HSE gives Rh2CoSeS3 [No. 166] a density of states within about 0.4 eV of the Fermi level of 0.474 states/eV per atom.

HSE predicts that In2AgMnSe4 [No. 121] has a net moment of 0.55 μB/atom.

r2SCAN+SOC gives the (110) face of PtZr2Mg [No. 99] (7.0-Å-thick slab) (remark: doubtful: it includes the strain energy of another functional's geometry) a surface energy of 1.57 J/m2.

GGA-PBEsol gives alpha-Sn [Fd-3m] a density of states within about 0.4 eV of the Fermi level of 0.084 states/eV per atom.

TPSS predicts that a neutral sulfur vacancy (site 5 of 10) in TaZrHf3S10 [No. 156] (45-atom simulation cell) has a density of states within about 0.4 eV of the Fermi level of 0.344 states/eV per atom.

r²SCAN gives Ga2ZnAu2 [No. 164] a density of states within about 0.2 eV of the Fermi level of 0.265 states/eV per atom.

r²SCAN gives the (100) face of AlGa4P4As [No. 119] (7.8-Å-thick slab) an ionization energy of 5.53 eV.

LDA gives Ga4N3P [No. 31] a computed widest gap near the Fermi level of 1.340 eV and a computed gap between filled and empty levels of 1.340 eV.

HSE gives Al3PdMg3Ge2 [No. 189] an energy of formation of -0.41 eV/atom.

GGA-PBEsol gives Al2ScLa [No. 225] a density of states within about 0.4 eV of the Fermi level of 0.509 states/eV per atom.

r²SCAN gives aluminum substituting for nickel in Ga3Ni2Ru [No. 123] (substitution level 1/8) a lattice constant a of 3.033 Å, a lattice constant c of 8.367 Å, a mean distance from the doped site to its 14 nearest neighbours of 2.748 Å and a change in volume per atom of 2.502 %.

HSEsol predicts that the (110) face of CsCl-type CuGd (12.2-Å-thick slab) has a density of states within about 0.2 eV of the Fermi level of 0.698 states/eV per atom, a spin polarisation near the Fermi level of 15.26 % and a largest spin moment on one atom of 7.324 μB.